With r²SCAN, we obtain for CaRhIn4 (Pmma) a lightness (L*) of 84, a CIELAB a* of -1, a yellowness (b*) of 3 and a C* value in CIELAB color space of 3. With r²SCAN, we obtain for Hf₂Pd₂GaSb (I4̄2d, #122) a mean Bader atomic volume of hafnium of 15.2 Å³, a mean Bader atomic volume of palladium of 22.6 Å³, a mean Bader atomic volume of gallium of 19.2 Å³ and a mean Bader atomic volume of antimony of 26.0 Å³.